crystal & symmetry & system & theory & remark & result \\
\hline
atomic N adsorbed on chlorinated monoclinic HfO2(-111), with 2.3 terminal Cl and 6.9 bridging Cl per nm² & - & coverage 0.76 per nm² & r2SCAN+rVV10 & not checked against measurements; at best metastable, as a reacted form is lower in r2SCAN+rVV10 & E_ads (negative for stable adsorption) -0.84 eV; E(adsorbate/surface) − E(surface) − ½E(N₂) 3.96 eV \\
the reaction CH3NCCH2* → CH2CNCH2* + H* on Si-terminated CoSi2(111) & - & - & rev-vdW-DF2 & not checked against measurements & reaction energy with each species adsorbed separately 0.98 eV \\
amorphous Si3N4 with 4.3 NH2 and 4.3 NH per nm² & - & reaction N-H* + MoO2(acac)2 → N-MoO2(acac)* + Hacac (MoO2(acac)2 = bis(acetylacetonato)dioxomolybdenum) at a full inhibitor layer of acetylacetone (enol) (bound by Hacac + NH2* → C5H7O2* + NH3; 3.4 per nm²), less one molecule per cell,, 1.16 nm² cell, gas at 10 Pa & transition-state theory on ωB97M-V//r2SCAN+rVV10 & not checked against measurements; crowded by its periodic images; its edge-sharing tetrahedra may be unusually reactive; one patch of a glass that a learned potential made; the slab has a lower form; with estimated vibrations & k_B T² d ln k/dT for the reaction from the adsorbed state at 250 °C 2.14 eV; base-10 logarithm of the unimolecular rate constant from the adsorbed state in s⁻¹ at 250 °C -9.0 \\
adsorbed CH₃CH₂CHCH₂ on Ir(211) & - & - & optB88-vdW//rev-vdW-DF2 & the same calculation in rev-vdW-DF2 missed its lab check & adsorption energy (negative values indicate binding) -2.09 eV; E_form using CH₄ gas and H₂ gas as references 1.35 eV \\
displacement of H₂O from neutral [InF₃(H₂O)₃] by F⁻ in water to give the [InF₄(H₂O)₂]⁻ anion & - & - & r2SCAN-D4/SMD//B3LYP-D4 with 12 explicit outer waters & the same calculation in ωB97M-V/SMD missed its lab check; the method's mean absolute error on like measurements is 1.9 log units & log10 K_assoc at T = 25 °C -2.2 \\
a-InGaZnO₄ (cooling rate 3 K/ps) & - & Ga atom (bonded to 4 O; 3.54 Å from the defect) at an O vacancy (charge 0; the missing O was bonded to 1 In, 1 Ga and 2 Zn; nearest metals Ga at 1.6 Å, Zn at 1.9 Å, Zn at 2.5 Å, In at 2.5 Å and Ga at 3.5 Å) & LAK on r2SCAN geometries & such values missed their lab check; a learned potential made the glass & quadrupole interaction constant C_Q of the ⁷¹Ga nucleus 11.9 MHz \\
reaction Nb(Cp)* + H* → Nb* + CpH* on Si-terminated NbSi2(10-12) & - & - & optB88-vdW//rev-vdW-DF2 & the same calculation in rev-vdW-DF2 missed its lab check; the saddle has no imaginary mode on a rigid slab; the saddle is only one stage's, and another may be higher; the barrier may be too low, as DFT didn't follow the whole path; DFT didn't follow the whole path & activation barrier with respect to the separately adsorbed reactants 3.66 eV \\
second transition state in the aqueous cleavage of the Si-C bond of Si(OH)3-CH2SiH3 (a cluster model of SiC or SiCO) by OH⁻ & - & 3 further explicit waters, etchant at 1 mol/L, associative path; at this point: Si-C breaks and H transfer & ωB97M-V/SMD//B3LYP-D4 & - & Wiberg bond index (WBI) for the Si-C bond to the departing group 0.16; q_IAO(central Si) 1.90 e; IAO charge on the leaving C -1.25 e \\
rutile SnO2 & P42/mnm & interstitial O, charge 0, C2 symmetry, atom: the defect's O, with 1 O and 2 Sn as neighbours & DFT (r2SCAN) & - & largest eigenvalue of the on-site force-constant matrix (all other atoms held fixed) 27.2 eV/Å²; middle eigenvalue of the on-site force-constant matrix with all other atoms held fixed 14.7 eV/Å²; minimum principal value of the onsite force-constant tensor Φ_ii (all other atoms clamped) 4.97 eV/Å² \\
layered hexagonal GaN doped with 58.3 cat% Sc, held flat & - & stress-free, one quasi-random Sc28Ga20N48 cell & DFT (LDA) & not checked against measurements & energy relative to the wurtzite phase 17.4 meV per formula unit \\
amorphous WO₃ with 4.1 × 10¹⁴ OH/cm² (model of W native oxide) & - & tetraisopropoxohafnium adsorbed, 1.46 nm² cell & transition-state theory on optB88-vdW//r2SCAN+rVV10 & not checked against measurements; one patch of a glass that a learned potential made & Arrhenius activation energy E_a,des for desorption of the intact molecule, T = 250 °C 2.40 eV; log10(k_des/s⁻¹) for molecular desorption at 150 °C -5.6; log10(k_des/s⁻¹) for molecular desorption at 250 °C -0.1; log10(k_des/s⁻¹) for molecular desorption at 350 °C 3.6; log10(k_des/s⁻¹) for molecular desorption at 450 °C 6.2 \\
gas-phase fragmentation of the YCl₃(OH₂)⁻ anion to Cl⁻ and neutral YCl₂(OH₂) & - & - & ωB97M-V//ωB97X-D3(BJ) & not checked against measurements & energy of dissociation at 0 K 2.79 eV \\
bare Cu(110) slab & - & recoil ejection of Cu from the surface, kick along the outward normal to the Cu atom, which has 7 Cu-Cu bonds to the surface and is outermost, 0.72 nm² cell at 0 K & RPBE on r2SCAN geometries & the same calculation in r2SCAN missed its lab check on differences between elements' cohesive energies & frozen-geometry removal energy E_rem of neutral Cu 3.17 eV \\
α-cristobalite SiO₂(101) with 4.9 Q3 silanols (single Si-OH) per nm² & - & reaction O-Hf(C5H5)(NMe2)2* + H2O → O-Hf(NMe2)2(OH)* + CpH (co-reactant's ligand exchange; following O-H* + HfCp(NMe2)3 → O-Hf(C5H5)(NMe2)2* + HNMe2; the grafted Hf is bonded to one O of the surface), 1.63 nm² cell & r2SCAN+rVV10 & - & zero-point vibrational energy (ZPVE) correction to the barrier height, measured from the adsorbed state -0.17 eV; ΔE_ZPE of the TS with respect to the separated reactants -0.07 eV; ZPE correction to the adsorption energy of the unreacted adsorbed state 0.11 eV; zero-point energy correction to the reaction energy from the separated reactants to the separated products -0.02 eV \\
Al(N(CH₃)₂)Br* → AlBr* + N(CH₃)₂* on the Al-terminated Al₃Ta(110) surface & - & - & r2SCAN+rVV10//rev-vdW-DF2 & this method puts whole depositions too far uphill; the surface itself rearranges & reaction energy with each species adsorbed separately 0.82 eV \\
the reaction Ti(N(CH3)2)2(NH3)Cl2* → Ti(N(CH3)2)2Cl2* + NH3* on N/Ti-terminated TiN(100) & - & - & r2SCAN+rVV10//rev-vdW-DF2 & the same calculation in rev-vdW-DF2 missed its lab check & intrinsic activation energy of the surface step, from the adsorbed reactant 1.33 eV \\
the aqueous cleavage of the Si-Si bond of Si(OH)2F-SiH3 (a cluster model of silicon) by F⁻ & - & 3 further explicit waters, etchant at 1 mol/L, associative path & r2SCAN-D4/SMD//B3LYP-D4 & this method missed its lab check; in ωB97M-V/SMD it lies below a neighboring minimum, so is no barrier from that side & ΔG‡ for H transfer via TS3 measured from the separated reactants at 25 °C 12.9 kJ/mol \\
GaAs & - & chlorine at the arsenic position (ClAs), neutral, Cl relaxed off the site & DFT (r2SCAN) & rough, as an atom is too loosely held to be harmonic & on-site force constant of Cl along the softest direction 1.0 eV/Å²; middle eigenvalue of the on-site force-constant matrix of Cl 3.9 eV/Å²; largest eigenvalue of the on-site force-constant matrix of Cl 5.9 eV/Å² \\
amorphous phase of In-Ga-Zn-O with 2:1:1 cation stoichiometry & - & Zn atom (bonded to 4 O; 2.53 Å from the defect) at interstitial H (charge -1; as a hydroxyl; nearest metals In at 2.5 Å, Zn at 2.5 Å, In at 2.6 Å, In at 2.6 Å and Zn at 2.7 Å) & DFT (r2SCAN) & not checked against measurements; a learned potential made the glass; metals trap two of the electrons, and in HSE06 such forms are almost never as stable as charge +1; without the cell's charged background, about 0.2 eV higher per unit of positive charge; with the core hole its sign may differ & Zn 1s binding energy shift without final-state effects, relative to the Zn average in the defect-free film -0.09 eV; Zn 1s BE shift (initial state only, same atom, defective minus pristine) 0.29 eV \\
polar orthorhombic (Pca21) Hf₀.₅Zr₀.₅O₂ with Er on 18.8% of the cation sites and compensating vacancies on 4.69% of the O sites & - & stress-free, one quasi-random Hf13Zr13Er6O61 cell, single domain, axis 1 the long one and 3 along the polarization as counted from fluorite & DFT (r2SCAN) & not checked against measurements; the polar phase is strongly distorted; a more distorted form of the stress-free polar phase is lower & piezoelectric stress coefficient e31 -0.24 C/m²; piezoelectric stress coefficient e32 -0.78 C/m²; piezoelectric stress coefficient e15 0.07 C/m²; piezoelectric stress coefficient e24 0.69 C/m² \\
amorphous indium gallium oxide with an atomic In:Ga ratio of 1:1 & - & Ga atom (bonded to 4 O; 2.34 Å from the defect) at interstitial H (charge -1; as H on metal; nearest metals In at 1.8 Å, Ga at 2.3 Å, Ga at 2.9 Å, In at 3.0 Å and Ga at 3.2 Å) & DFT (r2SCAN) & not checked against measurements; a learned potential made the glass; usually not the lowest form at this charge; without the cell's charged background, about 0.2 eV higher per unit of positive charge; with the core hole its sign may differ & Ga 1s binding energy shift without final-state effects, relative to the Ga average in the defect-free film -0.01 eV; Ga 1s BE shift (initial state only, same atom, defective minus pristine) -0.12 eV \\
dissociative electron attachment to gas-phase TiCl₂I yielding Cl⁻ and TiClI & - & - & CCSD(T)//ωB97X-D3(BJ) & not checked against measurements & thermochemical reaction threshold ΔE(0 K) 0.98 eV \\
product complex of the gas-phase ligand exchange Pt(CH3)2(cod) + AlCl3 → Pt(CH3)(cod)Cl + Al(CH3)Cl2 & - & singlet; cod: 1,5-cyclooctadiene & PW6B95-D3(BJ)//ωB97X-D3(BJ) & not checked against measurements & H − H(separated reactants) at 298 K -104.1 kJ/mol \\
H_i in an m-HfO₂(010) stack with Mo(110) electrodes on both sides & - & 3.2 Å inside the electrode from interface 1, 9.4×10¹³ per cm² & hybrid DFT (HSE06) & one site in one model & charge state of the H atom by Bader charge partitioning -0.54 e \\